First-principles data

Pb₂Hg₃S₄Se in R3m | PET-MAD-S 1.6 (machine-learned potential) | volume per atom: 30.3 Å³ per atom
KGaPbS₄ in I4̄ | PBEsol+D3(BJ) | E_f: -0.70 eV per atom
TiPd₂O₆ in P3̄1m | MACE-MPA-0+D3(BJ) (machine-learned potential) | elastic constant C44: 117.0 GPa | ν (Hill average): 0.311 | polycrystalline longitudinal elastic wave velocity v_l: 7.080 km/s | speed of sound (shear waves, polycrystal): 3.708 km/s | elastic Debye temperature θ_D: 562.9 K
SrY₄S₅ in R3̄m | PET-OMat-S (machine-learned potential) (remark: without LO-TO splitting) | top zone-centre optical mode: 290 cm^-1
post-perovskite Ga₂O₃ | G0W0+BSE | n(589 nm) with excitonic effects: 2.124 [measured: Ga2O3 (β, C2/m): refractive index = 1.9 (approximate, near infrared)]
K₂TeBr₄I₂ in C2/m | r2SCAN | electron band mass: 0.60 m_0
Ni2AgS4 in P2/m | PBEsol | volume per atom: 16.5 Å³ per atom
Cs₃Cu₂I in P4/mmm | MACE-MPA-0+D3(BJ) (machine-learned potential) | lowest zone-centre optic mode frequency (negative when imaginary): 17.12 cm^-1